Calculated properties

formula	case	method	remark	shortest Cu-Al distance across the interface [Å]	shortest Cu-N distance across the interface [Å]
coincidence interface of Cu(111) with Al-terminated wurtzite AlN(0001)	matched at 13:9 surface cells, rotated by 13.9°, AlN strained by -2.2% and -2.2%	DFT (r2SCAN)	an idealized interface	2.49	2.97